| crystal | symmetry | functional | net magnetization [μB per atom] |
|---|---|---|---|
| Y2Si5 | P21/m | r²SCAN | 0.00 |